First-principles data

NiTaO4 [I41md] | r2SCAN+U | energy of formation -2.2 eV/atom
Sc5Ga2Sn [I4/mcm] | r²SCAN (remark: metallic, and in good metals electrons carry most of the heat) | bulk over shear modulus 1.60 | longitudinal sound speed 5.50 km/s | transverse sound speed 3.21 km/s | mean sound speed 3.56 km/s | Debye temperature 380 K | minimum lattice thermal conductivity 0.85 W/(m K)
Ca5InGa4 [P4/mmm] | r²SCAN | colour CIELAB (L*) 84 | colour CIELAB (a*) 4 | colour CIELAB (b*) 12 | colour CIELAB (C*) 13
Ti3Rh2Pt2 [C2/m] | r²SCAN | absorption of a small sphere in water (400 to 700 nm) 8.3 μm²/μm³ | absorption of a small sphere in water (700 to 1350 nm) 3.9 μm²/μm³
Tl4VCl7 [C2/m] | r2SCAN+U+rVV10 | volume 29 Å³/atom
Ca3AgIn3Si2 [P-62m] | r²SCAN | permittivity at 633 nm (ε1) 9.9 | permittivity at 633 nm (ε2) 31
Ba3Cr2O6 [R-3c] | r2SCAN+U shifted to the HSE06 gap | refractive index at long wavelengths 2.06 | electronic permittivity 4.25 | refractive index at 589 nm 2.11 | birefringence at long wavelengths 0.093 | birefringence at 589 nm 0.109 | Abbe number 31
ScCoSi2 [Cmcm] | r²SCAN | mean Bader basin volume (Sc) 10.2 Å³ | mean Bader basin volume (Co) 13.7 Å³ | mean Bader basin volume (Si) 15.5 Å³
CaCu [R-3m] | r2SCAN+rVV10 | states at the Fermi level per eV per atom of its element (Ca 3d) 0.47 | states at the Fermi level per eV per atom of its element (Cu 3d) 0.063
RbLaTe4 [P4/nbm] | r2SCAN+rVV10 | quadrupole coupling size (La) 9.72 MHz | highest NQR line (La) 2.08 MHz | field gradient Vzz (Te) 73.7 ×10²¹ V/m² | field gradient's asymmetry (Te) 0.14
RbNa2NpI6 [R3] | r2SCAN+rVV10 shifted to the HSE06 gap | refractive index at long wavelengths 1.81 | electronic permittivity 3.26 | refractive index at 589 nm 1.85 | birefringence at long wavelengths 0.019 | birefringence at 589 nm 0.024 | Abbe number 28
C10H12N2O4S [P-1] | r2SCAN+rVV10 | elastic constant (C45) 2.0 GPa | elastic constant (C46) -1.4 GPa | elastic constant (C56) -1.3 GPa